Calculated properties

Compound; Symmetry; Case; Functional; Remark; Surface energy [J/m²]
CaLa2Ni4Ga2; C2/m; (010) surface, 6.2 Å film; HSE; doubtful: it includes the strain energy of another functional's geometry; 1.19
LaNiCuSi2; I-4m2, tetragonal; (100) surface, 8.2 Å film; PET-MAD-S 1.6 (machine-learned potential); -; 1.45
CaPdNiAl5; Imm2, orthorhombic; (100) surface, 9.8 Å film; HSE; doubtful: it includes the strain energy of another functional's geometry; 1.41
Mg5HfAu6; C2/m, monoclinic; (100) surface, 13.9 Å film; MACE-MPA-0 (machine-learned potential); -; 0.69
Gd2B3C2; Cmmm; (010) surface, 13.6 Å film; GGA-PBEsol; -; 3.38
SrMg2PtGe; I4mm; (100) surface, 8.8 Å film; GGA-PBEsol; -; 1.04
VIr5; Cmmm, orthorhombic; (010) surface, 11.4 Å film; r2SCAN+SOC; doubtful: it includes the strain energy of another functional's geometry; 2.84
AgTl3Te2; P21/c, monoclinic; (100) surface, 9.9 Å film; GGA-PBEsol; -; 0.27